Computed values

crystal  symmetry  system  method  remark  result
gas-phase dissociative ionization e⁻ + TiF4(py) → TiF4⁺ + pyridine + 2 e⁻  -  py: pyridine  r2SCAN-D4//ωB97X-D3(BJ)  not checked against measurements  thermochemical threshold energy at 0 K 15.18 eV
aqueous cleavage of the In-O bond of In(OH)2(H2O)-OGa(OH)2(H2O) (a cluster model of an oxide of In, Ga, Zn or Sn, such as IGZO or ITO) by H3PO4  -  3 further explicit waters, etchant at 1 mol/L, a path on which the metal first binds the new group  ωB97M-V/C-PCM//B3LYP-D4  this method missed its lab check; the change with temperature is unreliable; the metal has fewer neighbors than in many solids, so may react far more easily than its film; the metal may hold too few waters; ωB97M-V's barriers on metals are below measured ones; forms with a further bridge, which can be much lower, were left out  log10 of the Eyring rate per bond in s⁻¹ (80 °C, 1 mol/L of etchant) 5.9; log10 of the Eyring rate per bond in s⁻¹ (160 °C, 1 mol/L of etchant) 7.1
HZO  Pc, no. 7  complex formed by a Sc substitutional on Hf and H in an interstitial position, polar orthorhombic phase, Hf and Zr in alternate (001) planes, charge 0, C1 symmetry, local vibrational mode: the 3rd highest of 3, a bend or wag of H across its bond to O  HSE06 at r2SCAN's lattice  may lie within the host's longitudinal optical band  harmonic wavenumber 812 cm-1
CaIn  I4/mmm, no. 139  r2SCAN structure  PBEsol + Boltzmann transport with a constant mean free path  the same calculation in r2SCAN missed its lab check; so anisotropic that a polycrystal's value can lie far from the mean  apparent carrier density from the size of the mean Hall coefficient at 295 K 2.49 ×10²² cm⁻³; Hall mobility at 295 K per nm of mean free path 1.23 cm²/(V s)